Computed values

Formula  System  Functional  Remark  Result
amorphous In-Zn oxide (In:Zn = 1:3)  nearest metal to an H on metal at interstitial H (charge -1)  r2SCAN meta-GGA  such values missed their lab check; a learned potential made the glass; some sites may ionize in a larger cell; some sites aren't minima in HSE06; some sites include a lasting rearrangement of the glass; most sites probably have a lower form  zinc-67 quadrupolar coupling magnitude C_Q averaged across 26 sites where the atom is zinc 17.3 MHz; lower end of the range of ⁶⁷Zn C_Q magnitudes across 26 sites occupied by zinc 7.0 MHz; maximum magnitude of the ⁶⁷Zn quadrupolar coupling constant C_Q over 26 sites where that atom is Zn 44.1 MHz; ⁶⁷Zn NQCC (C_Q) magnitude scatter (1σ, N = 26 Zn sites) 7.5 MHz; site-averaged ⁶⁷Zn quadrupolar coupling magnitude abs(C_Q) over 20 sites bonded to 3 O and 1 H 18.0 MHz; site-averaged ⁶⁷Zn quadrupolar coupling magnitude abs(C_Q) over 5 sites bonded to 4 O and 1 H 15.3 MHz
amorphous phase of InGaZnO4 (3 K/ps quench)  metal with a share of the trapped electrons at an O vacancy holding one H (charge -1; with two electrons trapped on metals)  HSE06 on r2SCAN geometries  such values missed their lab check; a learned potential made the glass; most sites may ionize in a larger cell; most sites are probably less stable than at charge +1  zinc-67 quadrupolar coupling magnitude C_Q averaged across 9 sites where the atom is zinc 22.3 MHz; lower end of the range of ⁶⁷Zn C_Q magnitudes across 9 sites occupied by zinc 14.5 MHz; maximum magnitude of the ⁶⁷Zn quadrupolar coupling constant C_Q over 9 sites where that atom is Zn 30.8 MHz; ⁶⁷Zn NQCC (C_Q) magnitude scatter (1σ, N = 9 Zn sites) 5.1 MHz
amorphous 1:1:2 indium-gallium-zinc oxide  metal with a share of the trapped electrons at interstitial H (charge -1; with two electrons trapped on metals)  r2SCAN meta-GGA  such values missed their lab check; a learned potential made the glass; some sites may ionize in a larger cell; most sites include a lasting rearrangement of the glass; most sites are probably less stable than at charge +1  zinc-67 quadrupolar coupling magnitude C_Q averaged across 11 sites where the atom is zinc 21.7 MHz; lower end of the range of ⁶⁷Zn C_Q magnitudes across 11 sites occupied by zinc 11.3 MHz; maximum magnitude of the ⁶⁷Zn quadrupolar coupling constant C_Q over 11 sites where that atom is Zn 30.5 MHz; ⁶⁷Zn NQCC (C_Q) magnitude scatter (1σ, N = 11 Zn sites) 6.5 MHz
amorphous In-Ga-Zn oxide (In:Ga:Zn = 2:3:1)  nearest metal to an H on metal at interstitial H (charge -1)  HSE06 on r2SCAN geometries  such values missed their lab check; a learned potential made the glass; some sites include a lasting rearrangement of the glass; most sites probably have a lower form  zinc-67 quadrupolar coupling magnitude C_Q averaged across 6 sites where the atom is zinc 22.9 MHz; lower end of the range of ⁶⁷Zn C_Q magnitudes across 6 sites occupied by zinc 8.0 MHz; maximum magnitude of the ⁶⁷Zn quadrupolar coupling constant C_Q over 6 sites where that atom is Zn 43.4 MHz; ⁶⁷Zn NQCC (C_Q) magnitude scatter (1σ, N = 6 Zn sites) 13.2 MHz; site-averaged ⁶⁷Zn quadrupolar coupling magnitude abs(C_Q) over 3 sites bonded to 3 O and 1 H 27.2 MHz; site-averaged ⁶⁷Zn quadrupolar coupling magnitude abs(C_Q) over 3 sites bonded to 4 O and 1 H 18.5 MHz
amorphous In-Ga-Zn oxide (In:Ga:Zn = 2:1:2)  metal atom (of those within 4 Å) whose 1s level changes most at interstitial H (charge +1)  HSE06 on r2SCAN geometries  such values missed their lab check; a learned potential made the glass; some sites aren't minima in HSE06; some sites include a lasting rearrangement of the glass  zinc-67 quadrupolar coupling magnitude C_Q averaged across 14 sites where the atom is zinc 22.4 MHz; lower end of the range of ⁶⁷Zn C_Q magnitudes across 14 sites occupied by zinc 12.1 MHz; maximum magnitude of the ⁶⁷Zn quadrupolar coupling constant C_Q over 14 sites where that atom is Zn 31.0 MHz; ⁶⁷Zn NQCC (C_Q) magnitude scatter (1σ, N = 14 Zn sites) 5.8 MHz